Compound  Space group  Functional  Remark  E_mix (ref. Sr2Au3Ga and Sr2Au3Al, both Pmm2) [meV atom⁻¹]
ordered Sr2Au3Al0.5Ga0.5  Fmm2, no. 42  DFT (r2SCAN)  doubtful: the cell and its end members may not have kept one structure  -0.466